First-principles data

[LC-ωPBE-D3(BJ)/SMD//B3LYP-D4] aqueous cleavage of the Si-N bond of Si(NH2)2-NH in the ring Si(NH2)2NH(SiH2NH)2 (a cluster model of silicon nitride) by HF with H3O⁺, associative route in 1 M pre-associated etchant with 3 extra explicit solvent waters (remark: this method missed its lab check; probably overstates the barrier, as another protonated group would leave first; another path, with a much lower barrier, may be taken instead; ωB97M-V's Si-N barriers are far below those from measured etch rates): Gibbs free energy barrier at 25 °C (largest rise from the reactants or any preceding minimum) = 27.7 kJ/mol, lg(k/s⁻¹) per bond from Eyring theory at 25 °C and c(preassociated etchant) = 1 mol/L = 7.9
[optB86b-vdW on r2SCAN geometries] cubic CoSi2 (Fm-3m), Mo in solid solution, element-rich limits at μi = μi(pure element) or where a vacancy formation energy reaches zero, other compounds neglected (remark: not checked against measurements): equilibrium activation energy for diffusion by the interstitial mechanism, relative to its most stable site (Co-rich limit) = 3.10 eV, equilibrium activation energy for diffusion by the interstitial mechanism, relative to its most stable site (Si-rich limit) = 2.78 eV
[r2SCAN on r2SCAN+rVV10 geometries] free-standing (001) slab of polar orthorhombic (Pca21) HfO2 with 12 cation layers, polar along c, F⁻ addition (positive face) paired with O-to-F exchange (negative face), 1 of each per cell, in-plane area 26 Å² (remark: not checked against measurements; rough, as the bare film leaves this phase): reaction energy per pair of surface charges added to the bare film, consuming HF and releasing H2O (negative = favorable) = -1.873 eV
[PBEsol + defect scattering theory] hexagonal TaSi2 (P6222), Si-site Pt (PtSi) (remark: not checked against measurements): Tr(Δρ0)/(3c) (c → 0) = 60.2 μΩ cm per at.%
[r2SCAN+rVV10] a Ga dangling bond (backed by three N) near the interface of Al2O3 on Al0.25Ga0.75N(0001), 0.9 Å into the Al0.25Ga0.75N from interface 1, the Ga face, (0001), of Al0.25Ga0.75N against Al2O3, total charge 0, reaction: Ga• + HF → Ga-F + H (remark: one path at one site in one model; the released atom ends up bonded, not free; not checked against measurements): backward barrier = 0.62 eV
[r2SCAN + T-matrix and Boltzmann transport] rhombohedral GaInZnO4 (R3m), O-site P (PO), direction-averaged, ordered crystal model, O site in a 3 Ga/1 Zn coordination shell, defect charge q = -1, N_def = 1×10^20 cm^-3, phonon-electron scattering omitted (remark: this method missed its lab check on dopants that give free carriers; the defect's scattering is probably a little low; the real, disordered material conducts heat much less well; probably a little high, from the phonon mesh): drop in κ_lat at T = 300 K = 31 %, 1/κ_defective − 1/κ_pristine at 300 K = 18 m K/kW
[r2SCAN+rVV10] charge-compensated Y-doped tetragonal HfO2 (P42/nmc) with Y on 6.25% of cation sites and vacancies on 1.56% of O sites, εxx = εyy = +3% referred to the polar phase's (111) plane, this phase's own lowest-energy orientation, one SQS realization, Hf30Y2O63 (remark: the tetragonal cell is distorted, and is tetragonal only on average): mean Bader net atomic charge on yttrium = 2.26 e, mean Bader net atomic charge on hafnium = 2.73 e, mean Bader net atomic charge on oxygen = -1.37 e
[HSE06] Se adatom on freestanding monolayer 1T-ZrSe2 (remark: depends on the cell's size; not checked against measurements): charge-neutral formation energy relative to the elemental solid of Se = 0.68 eV, E^f(q = 0) at the Zr-rich limit = 3.03 eV, E^f(q = 0) at the Se-rich limit = 0.68 eV